{"compound": "ZrTi4Co", "space_group": "P4/mmm", "method": "BEEF-vdW", "density of states N(E) averaged over approximately EF ± 0.4 eV [states/eV per atom]": 1.176, "maximum local spin moment [μB]": 0.000}
{"compound": "Y2Zn8InGa", "space_group": "Immm", "method": "PBEsol", "volume [Å³ per atom]": 17.3}